Simulation summary

r2SCAN+rVV10 predicts that a (10-10) slab of Cd2F6Hg (#164) has a surface energy σ of 0.8 J m-2. r2SCAN+rVV10 gives a (01-11) slab of BaSn2Te2 (#164) a surface energy σ of 0.4 J m-2. r²SCAN predicts that a (110) slab of Al23S24Te12V (#1) (remark: perhaps lowered by a distortion) has a surface energy σ of 0.6 J m-2. r²SCAN gives a (001) slab of Cu2GeHgS3Se (#8) a surface energy σ of 0.3 J m-2. r²SCAN predicts that a (11-20) slab of CoRe3Si4 (#146) (nonmagnetic calculation) has a surface energy σ of 2.4 J m-2. r²SCAN gives a (0001) slab of C9Cs (#194) a surface energy σ of 0.2 J m-2. r2SCAN+rVV10 predicts that a (10-1) slab of AuCs2H2 (#11) has a surface energy σ of 0.2 J m-2. r²SCAN predicts that a (221) slab of TcZr (#221) has a surface energy σ of 2.5 J m-2.